Computed values

We ran DFT-PBEsol on CaLaCo2Al4 (space group P21/m) and found that its shear modulus is 44 GPa and its Young's modulus is 110 GPa.
When RbNi2P4 (space group I4/mmm, no. 139) is calculated with DFT-PBEsol, the crystallographic density D_x is 4.51 g cm⁻³, the ΔE vs. competing phases is 62 meV/atom and the DOS at the Fermi level is 0.49 per eV per atom.
When BiSbO2S (space group P21/m, no. 11) is calculated with r2SCAN+D4, the atomic volume is 21 Å3/atom.
When Sc2Ti3N3 (space group P63/mmc, no. 194) is calculated with DFT (r2SCAN), the ΔE_f is -1.6 eV atom⁻¹.
We ran r2SCAN+rVV10 on ThTe4 (space group P4/nbm, no. 125) and found that its crystallographic density D_x is 7.03 g cm⁻³, its ΔE vs. competing phases is 62 meV/atom and its cohesive energy is 4.12 eV atom⁻¹.
We ran HSEsol on GeSi6 (space group C2, no. 5) and found that its computed minimum direct band gap is 1.74 eV, its computed band gap with SOC is 1.52 eV, its crystallographic density D_x is 2.81 g cm⁻³ and its ΔE vs. competing phases is 39 meV/atom.
We ran DFT (r2SCAN) on langasite-type lanthanum gallogermanate(10-10) surface and found that its IP is 6.2 eV.
We ran DFT (r2SCAN) on Hg2Ta2O7 pyrochlore (remark: no self-trapped carrier was found) and found that its self-trapping energy of the electron polaron is 0.00 eV.
We ran vdW-DF3-opt2 on CaSb2Br2 (space group R-3m, no. 166) and found that its crystallographic density D_x is 4.36 g cm⁻³ and its ΔE vs. competing phases is 55 meV/atom.
We ran DFT (LDA) on NbPtAl (space group F-43m, no. 216) (compare: mixture) and found that its DFT-LDA atomic volume is 17.79 Å3/atom and its LDA formation energy is -0.682 eV atom⁻¹.
We ran DFT (r2SCAN) on NaSbTe3O12·H2O (space group P1, no. 1) and found that its computed electronic band gap is 0.9 eV.
We ran DFT (r2SCAN) on Ta55Sb8Se10 (space group C2) and found that its crystallographic density D_x is 13.85 g cm⁻³, its ΔE vs. competing phases is 128 meV/atom, its cohesive energy is 6.80 eV atom⁻¹ and its DOS at the Fermi level is 0.54 per eV per atom.
We ran r2SCANh on CuMg23Cd7GaO32 (space group Cm) and found that its atomic volume is 13 Å3/atom.
We ran DFT (r2SCAN) on CaMgSn (space group Pnma, no. 62) and found that its computed electronic band gap is 0.0 eV.
We ran DFT (r2SCAN) on Fe2Pt (space group I4/mmm, no. 139) and found that its highest magnetic moment on any atom is 3.06 Bohr magnetons, its magnetic polarization J is 1.89 T, its magnitude of the spin polarisation of the Fermi-level density of states is 73 % and its FM stabilisation energy against the most favourable competing order is 14 meV per magnetic atom.
We ran r2SCAN+rVV10 on Cd3ZnTe4 (space group Pmn21) and found that its atomic volume is 33 Å3/atom.
We ran HSE06+D3 on Cd2O(OH)F (space group R-3m, no. 166) and found that its atomic volume is 12 Å3/atom.
We ran DFT (r2SCAN) on LaRuRhH2 (space group C2/c, no. 15) and found that its compression modulus is 129 GPa.
When Ti4Fe5Sb4 (space group P-43m) (compare: mixture) is calculated with DFT (LDA), the DFT-LDA atomic volume is 15.13 Å3/atom, the LDA formation energy is -0.421 eV atom⁻¹ and the maximum atomic moment m_max within the LDA is 0.00 Bohr magnetons.
We ran DFT (r2SCAN) on ScZr2C3 (space group C2/m, no. 12) and found that its ΔE_f is -0.8 eV atom⁻¹.
We ran r2SCAN+rVV10 on InVF3 (space group Pm-3m, no. 221) and found that its electron density-of-states effective mass is 0.98 m_0, its closest approach in energy of the next band to the lowest conduction band in the vicinity of the CBM is 1.26 eV, its minimum directional electron effective mass is 0.42 m_0, its electron effective mass in the heaviest direction is 0.42 m_0, its absolute CBM offset between spin channels is 0.00 eV and its energy separation to the next conduction band at the CBM is 1.47 eV.
We ran r2SCAN, with faces that a learned potential relaxed and DFT didn't on NaSc6N2 (space group P-3m1) and found that its formation energy of a 5 nm nanoparticle from MLIP-relaxed slabs (no DFT relaxation) is -0.706 eV atom⁻¹.
We ran QSGW with the vertex on Si2Se3S (space group I212121, no. 24) and found that its vertex-corrected QSGW band gap is 3.03 eV and its minimum direct band gap from QSGW with vertex corrections is 3.40 eV.
When GdLu7Mo12O48 (space group P1, no. 1) is calculated with hybrid DFT (HSE06), the computed minimum direct band gap is 5.02 eV.
When MgAlSbTe (space group Pca21) is calculated with DD-RSH-CAM with spin-orbit coupling, the computed electronic band gap is 2.5 eV.
When Zn3WO6 (space group P-421m) is calculated with r2SCAN+rVV10, the magnetic moment per atom is 0.0 μB/atom.
When magnesium tellurite(0001) surface (space group P6322, no. 182) is calculated with r2SCAN+rVV10, the IP is 5.5 eV.
When MnV2F12 (space group P21) is calculated with r2SCAN+U+rVV10, the ΔE_f is -2.8 eV atom⁻¹.
We ran G0W0 from r2SCAN on nickel tellurite (space group Pnma, no. 62) (start: r²SCAN) and found that its r2SCAN+G0W0 band gap is 3.86 eV, its minimum spin-conserving direct band gap (r2SCAN+G0W0) is 3.87 eV, its splitting between majority- and minority-spin conduction band minima in r²SCAN-based G0W0 is 0.00 eV and its energy separation between the spin-up and spin-down valence band maxima in single-shot GW starting from r2SCAN is 0.00 eV.
We ran r2SCAN+rVV10 on interstitial Ag in Mg6SnSe8 (space group Fm-3m, no. 225) and found that its excess volume of the cell with one added Ag atom over the pristine cell is 9.2 Å^3 and its net cell magnetic moment change ΔM for one added Ag atom is 0.00 Bohr magnetons.
We ran DFT (r2SCAN) on Hg4Sc3Hf6N8 (space group P-3m1, no. 164) and found that its magnetic moment per atom is 0.0 μB/atom.
When HfNiSi(112) surface (space group Pnma, no. 62) (nonmagnetic calculation) is calculated with DFT (r2SCAN), the work function Φ is 4.3 eV.